The recoil ejection of Hf from the surface of reconstructed clean monoclinic HfO2(001) after replacing O with S at a density of 0.9 per nm² (Hf given momentum along the outward surface normal, 5 Hf-O and 1 Hf-S bonds to the rest of the surface, Δz = 0.88 Å below the highest atom, 1.06 nm² cell, 0 K) was studied in r2SCAN molecular dynamics (remark: not checked against measurements; may be off, as the trajectory didn't conserve energy well; from the kinematics of one elastic head-on hit from behind, so not a sputtering threshold), where its minimum He ion energy to give the threshold recoil equals 173 eV, its minimum Ne ion energy to give the threshold recoil equals 40.6 eV, its minimum Ar ion energy to give the threshold recoil equals 24.8 eV, its minimum Kr ion energy to give the threshold recoil equals 17.0 eV, its minimum Xe ion energy to give the threshold recoil equals 15.2 eV and its minimum electron energy to give the threshold recoil equals 711 keV.